First-principles data

BaFe₂O₄·H₂O in No. 8 by r2SCAN+rVV10 → calculated smallest direct band-gap energy E_g,dir 2.57 eV
Rb(ClO4)Ne in P63mc by HSE06 → calculated smallest direct band-gap energy E_g,dir 7.62 eV